Calculated properties

| compound | system | functional | remark | 0 K thermochemical threshold energy [eV] |
|---|---|---|---|---|
| gas-phase dissociative electron attachment e⁻ + IrCp(C2Me2) → Ir(C2Me2)⁻ + Cp | C2Me2: 2-butyne | B2GP-PLYP-D3(BJ)//ωB97X-D3(BJ) | not checked against measurements; a ground state's spin is unsure | 4.46 |
| the gas-phase ion-pair formation e⁻ + Ir(iPr-amd) → Ir⁻ + iPr-amd⁺ (rearranged) + e⁻ | iPr-amd: N,N'-diisopropylacetamidinato | PBE0-D3(BJ)//ωB97X-D3(BJ) | not checked against measurements | 7.25 |
| the gas-phase dissociative ionization e⁻ + SiEt(NMe2) → SiEt + NMe2⁺ + 2 e⁻ | - | ωB97M-V//ωB97X-D3(BJ) | not checked against measurements; a ground state's spin is unsure; the ion is taken intact, though it has a lower isomer | 12.86 |
| dissociative attachment process e + ScF2 → F + ScF⁻ in the gas phase | - | PBE0-D3(BJ)//ωB97X-D3(BJ) | not checked against measurements | 5.54 |
| the gas-phase dissociative electron attachment e⁻ + SiMe2(OiPr) → SiMe(OiPr)⁻ + CH3 | - | PBE0-D3(BJ)//ωB97X-D3(BJ) | not checked against measurements | 2.10 |
| dissociative electron ionisation of an isolated Ru(CO)4(PH3) molecule into Ru(CO)4⁺, neutral PH3 and 2 outgoing electrons | - | ωB97M-V//ωB97X-D3(BJ) | not checked against measurements; far from the other functionals | 8.34 |
| dissociative electron capture by gaseous CCl2I to give CClI + Cl⁻ | - | ωB97M-V//ωB97X-D3(BJ) | not checked against measurements | -0.55 |
| gas-phase ion-pair formation e⁻ + AlMe(NMe3) → Al(NMe3)⁺ + CH3⁻ + e⁻ | - | ωB97M-V//ωB97X-D3(BJ) | not checked against measurements | 7.42 |
| electron-induced heterolytic cleavage RuF3(OH) → RuF2(OH)⁺ + F⁻ in the gas phase | - | B2GP-PLYP-D3(BJ)//ωB97X-D3(BJ) | not checked against measurements; a ground state's spin is unsure | 9.75 |
| dissociative ionization of gas-phase BeBr2 by electron impact to give BeBr⁺ + Br + 2e⁻ | - | CCSD(T)//ωB97X-D3(BJ) | not checked against measurements | 13.35 |
| dissociative attachment process e + LaFCl2 → F + LaCl2⁻ in the gas phase | - | r2SCAN-D4//ωB97X-D3(BJ) | not checked against measurements | 5.54 |
| dissociative electron ionisation of an isolated Nb(OH)3 molecule into Nb(OH)2⁺, neutral OH and 2 outgoing electrons | - | CCSD(T)//ωB97X-D3(BJ) | not checked against measurements; a ground state's spin is unsure | 11.75 |
| gas-phase dissociative electron attachment e⁻ + SnF4(NHMe2) → SnF3(NHMe2) + F⁻ | - | ωB97M-V//ωB97X-D3(BJ) | not checked against measurements | 1.44 |
| gas-phase dissociative ionization e⁻ + SeH(OiPr) → Se(OiPr)⁺ + H + 2 e⁻ | - | B2GP-PLYP-D3(BJ)//ωB97X-D3(BJ) | not checked against measurements | 11.12 |
| dissociative ionization of gas-phase SeO(OH)2 by electron impact to give Se(OH)2⁺ + O + 2e⁻ | - | PBE0-D3(BJ)//ωB97X-D3(BJ) | not checked against measurements | 12.74 |
| gas-phase dissociative electron attachment e⁻ + iPr-fmd → CH3CHNCHNCH(CH3)2 + CH3⁻ | parent molecule: the neutral radical of the N,N'-diisopropylformamidinato ligand | B2GP-PLYP-D3(BJ)//ωB97X-D3(BJ) | not checked against measurements | 0.97 |
| the gas-phase ion-pair formation e⁻ + SiMe2(OMe)2 → SiMe(OMe)2⁺ + CH3⁻ + e⁻ | - | B2GP-PLYP-D3(BJ)//ωB97X-D3(BJ) | not checked against measurements | 9.89 |
| gas-phase dissociative ionization e⁻ + P(vinyl)2 → P(vinyl)⁺ (rearranged) + C2H3 + 2 e⁻ | - | r2SCAN-D4//ωB97X-D3(BJ) | not checked against measurements | 11.98 |
| the gas-phase ion-pair formation e⁻ + W(CO)4(CNMe) → W(CO)3(CNMe)⁻ + CO⁺ + e⁻ | CNMe: methyl isocyanide | PBE0-D3(BJ)//ωB97X-D3(BJ) | not checked against measurements | 14.40 |
| reaction Rh(SiH3)(CO)4(g) + e⁻ → Rh(SiH3)(CO)3⁻(g) + CO(g) | - | ωB97M-V//ωB97X-D3(BJ) | not checked against measurements | -0.81 |
| the gas-phase dissociative ionization e⁻ + SnCpCl3 → SnCl3 + Cp⁺ + 2 e⁻ | - | PBE0-D3(BJ)//ωB97X-D3(BJ) | not checked against measurements | 10.37 |
| gas-phase reaction e + In(OSiH3) → In⁺ + SiH3O + 2e | - | ωB97M-V//ωB97X-D3(BJ) | not checked against measurements | 10.14 |
| dissociative ionization of gas-phase VOBr2 by electron impact to give VBr2⁺ + O + 2e⁻ | - | B2GP-PLYP-D3(BJ)//ωB97X-D3(BJ) | not checked against measurements | 15.03 |
| dissociative electron capture by gaseous SiFBr3 to give SiBr3 + F⁻ | - | B2GP-PLYP-D3(BJ)//ωB97X-D3(BJ) | not checked against measurements | 2.96 |
| dissociative electron ionisation of an isolated In(CF3)2 molecule into In(CF3)⁺, neutral CF3 and 2 outgoing electrons | - | ωB97M-V//ωB97X-D3(BJ) | not checked against measurements | 9.03 |
| reaction Te(OH)(g) + e⁻ → Te⁻(g) + OH(g) | - | B2GP-PLYP-D3(BJ)//ωB97X-D3(BJ) | not checked against measurements | 0.74 |
| gas-phase ion-pair formation e⁻ + WMe5 → WMe4⁺ + CH3⁻ + e⁻ | - | r2SCAN-D4//ωB97X-D3(BJ) | not checked against measurements | 8.19 |
| dissociative electron ionisation of isolated WCl3(OH) (products: WCl3, OH⁺, 2 e⁻) | - | B2GP-PLYP-D3(BJ)//ωB97X-D3(BJ) | not checked against measurements | 17.16 |
| dissociative electron capture by gaseous CH2ClI to give CH2I + Cl⁻ | - | r2SCAN-D4//ωB97X-D3(BJ) | not checked against measurements | -0.37 |
| gas-phase dissociative electron attachment e⁻ + RuCp(SiH3)(CO) → RuCp(CO) + SiH3⁻ | - | r2SCAN-D4//ωB97X-D3(BJ) | not checked against measurements | 2.12 |
| the gas-phase dissociative ionization e⁻ + EtCOMe → CH3CHC(O)CH3 + H⁺ + 2 e⁻ | parent molecule: 2-butanone | r2SCAN-D4//ωB97X-D3(BJ) | - | 17.18 |
| the gas-phase dissociative ionization e⁻ + Ir(thd)(CO)2 → Ir(thd)(CO)⁺ + CO + 2 e⁻ | thd: 2,2,6,6-tetramethyl-3,5-heptanedionato | r2SCAN-D4//ωB97X-D3(BJ) | not checked against measurements; includes a large, rough spin-orbit shift | 10.52 |